Calculated properties

hexagonal Ti2AlN (P63/mmc), migration of the Ir interstitial by r2SCAN → magnetic moment of Ir (at the transition state) 0 μB, relaxation volume (at the transition state) 13.5 Å³, shortest Ir-Al distance (at the transition state) 2.27 Å, shortest Ir-Ti distance (at the transition state) 2.52 Å
hexagonal Ti5Si3 (P63/mcm), migration of the Ir interstitial by r2SCAN (remark: a structure wasn't relaxed in its final electronic state) → magnetic moment of Ir (in the lowest state) 0 μB, relaxation volume (in the lowest state) 17.7 Å³, shortest Ir-Ti distance (in the lowest state) 2.27 Å, shortest Ir-Si distance (in the lowest state) 2.90 Å
hexagonal Zr (P63/mmc), Ir diffusion via vacancies, on the Zr sublattice, in a pair with one Zr vacancy by r2SCAN → magnetic moment of Ir (in the lowest state) 0 μB, relaxation volume (in the lowest state) -25.1 Å³, shortest Ir-Zr distance (in the lowest state) 2.76 Å
hexagonal Ti2AlC (P63/mmc), migration of the Ir interstitial by r2SCAN → magnetic moment of Ir (in the lowest state) 0 μB, relaxation volume (in the lowest state) 9.3 Å³, shortest Ir-Al distance (in the lowest state) 2.34 Å, shortest Ir-Ti distance (in the lowest state) 2.62 Å